rev-vdW-DF2 gives the Pt2PdCs2Se4 (110) surface (space group Fmmm) (8.6 Å film) (remark: doubtful: it includes the strain energy of another functional's geometry) a surface energy of 0.9 J/m².

PBEsol gives the (001) surface of GdB12 (space group Fm-3m) (7.5 Å film) a net magnetic moment of 0.5 μB per atom.

HSE06 predicts that ordered YInGa1.5Al0.5N4 (space group Pm) (remark: doubtful: it includes the strain energy of another functional's geometry) has an energy of mixing from In4Ga3AlN8 and Y4Ga3AlN8 in the Pm structure of 22.23 meV/atom.

PBE predicts that the CuPt-ordered InP0.5As0.5 (11-20) surface (4.3 Å film) has a surface energy of 0.4 J/m².

PBE gives neutral v_Zr in ordered Hf0.5Zr0.5O2 (space group I41/a) (24-atom cell) (remark: doubtful) a net spin moment of the cell of 2.058 μB.

SevenNet-0 (machine-learned potential) gives In10Ta3Hf9 (space group C2/m) a shear modulus (Hill average) of 31.58 GPa, a Young's modulus (Hill average) of 86.61 GPa, a highest zone-centre vibration of the computed cell of 185.2 cm⁻¹ and an energy of mixing from Ta6In5 and Hf6In5 in the P63/mmc structure of -12.72 meV/atom.

LDA predicts that the rock-salt HfC (110) surface (space group Fm-3m) (6.5 Å film) has a work function of 3.6 eV. Measurements on HfC (Fm-3m) find a work function of 3.3 eV (approximate value).

PBEsol gives AuZnGa (space group P-62m) a formation energy of -0.2 eV per atom.

PBE+D3(BJ) predicts that SnTiS4 (space group C2/m) has a volume of 20 Å³ per atom.

PET-OMat-S (machine-learned potential) predicts that Cd5HgS3Te3 (space group P3m1) has a bulk modulus of 41 GPa.

PBEsol+D3(BJ) predicts that a neutral Se-on-Te antisite in TeSe5 (space group P1) (30-atom cell, Te-rich) (remark: doubtful: it includes the strain energy of another functional's geometry) has a formation energy of 0.1 eV.

PBEsol gives the ordered Ge0.25Si0.75 (11-20) surface (space group R3m) (3.9 Å film, hydrogen-capped) an electron affinity of 3.0 eV.